Simulation summary

(110)-oriented IrCoGe2 surface (P4/mmm), 4.1 Å thin film by PBEsol+DMFT -> largest lasting moment of a d shell in the paramagnet 0.927 μB, largest instantaneous moment of a d shell 1.580 μB, mass enhancement of the quasiparticles 2.331
RhIn2 (Fm-3m) by PBEsol+DMFT -> largest lasting moment of a d shell in the paramagnet 0.050 μB, largest instantaneous moment of a d shell 1.109 μB, mass enhancement of the quasiparticles 1.056
VMo4Si10 (I4/mmm), Sb-for-Si substitution (Sb_{Si}) (site 5 of 5), 10% Sb doping by PBEsol+DMFT -> largest lasting moment of a d shell in the paramagnet 0.090 μB, largest instantaneous moment of a d shell 1.792 μB
TaCoP (Pnma) by PBEsol+DMFT -> largest lasting moment of a d shell in the paramagnet 0.145 μB, largest instantaneous moment of a d shell 1.365 μB, mass enhancement of the quasiparticles 1.209